Mn$_{2}$CrReO$_{6}$ in R3, no. 146 by r2SCAN+U => formation energy -1.97 eV per atom
Ba$_{2}$CuO$_{2}$Cl in R$\bar{3}$m, no. 166 by r2SCAN+rVV10 => formation energy -2.38 eV per atom
K2V3O6(PO4) in Pna21 by r2SCAN+U => formation energy -2.52 eV per atom
Bi$_{2}$O$_{3}$ in R$\bar{3}$c, no. 167 by r2SCAN+rVV10 => formation energy -1.30 eV per atom [experimental value: Bi2O3 (monoclinic, P21/c): formation enthalpy = -574 kJ/mol (298 K)]
Mn$_{5}$As$_{2}$Te$_{2}$ in P$\bar{3}$m1, no. 164 by r2SCAN+rVV10 => formation energy -0.43 eV per atom
RhTeCl in P63mc by r2SCAN+rVV10 => formation energy -0.70 eV per atom
Yb$_{3}$S$_{2}$F$_{4}$ in I4/mmm, no. 139 by GGA-PBE => formation energy -3.03 eV per atom
Ba2TaO3(BO3) in P-1 by r²SCAN => formation energy -3.13 eV per atom
Cr$_{2}$SeS$_{2}$ in P1, no. 1 by r²SCAN => formation energy -0.97 eV per atom
H2Si3O5 in I-4 by GGA-PBE => formation energy -2.06 eV per atom
Bi$_{2}$PtO$_{2}$Br$_{4}$ in Pnnm, no. 58 by r2SCAN+rVV10 => formation energy -0.92 eV per atom
NiSeS in P2$_{1}$3, no. 198 by r2SCAN+rVV10 => formation energy -0.39 eV per atom
Cs$_{2}$AgNiF$_{6}$ in I4/mmm, no. 139 by r2SCAN+U => formation energy -2.35 eV per atom
Li4Cr3VO8 in C2/m by r2SCAN+U => formation energy -2.42 eV per atom
SmPd2As2 in I4/mmm by r²SCAN => formation energy -0.91 eV per atom
Cd(OH)$_{2}$ in Imm2, no. 44 by r2SCAN+D4 => formation energy -1.11 eV per atom [experimental value: Cd(OH)2 (P-3m1): formation enthalpy = -560.7 kJ/mol (298 K, precipitate)]
SmNi4Ge in Cmmm by GGA-PBE => formation energy -0.48 eV per atom
CsAl$_{3}$F$_{10}$ in C2/m, no. 12 by r2SCAN+rVV10 => formation energy -3.80 eV per atom
RbBiS$_{2}$ in R$\bar{3}$m, no. 166 by r2SCAN+rVV10 => formation energy -0.93 eV per atom
KMo$_{2}$F$_{7}$ in C2, no. 5 by r2SCAN+U => formation energy -2.78 eV per atom
Sr$_{2}$HfGeO$_{6}$ in C2/m, no. 12 by HSE06+D3 => formation energy -3.04 eV per atom
BiIr2SbS2 in P21 by r2SCAN+rVV10 => formation energy -0.46 eV per atom
CeGdNi4 in F-43m by r²SCAN => formation energy -0.31 eV per atom
CsAgSiCl$_{6}$ in P$\bar{1}$, no. 2 by r2SCAN+rVV10 => formation energy -1.49 eV per atom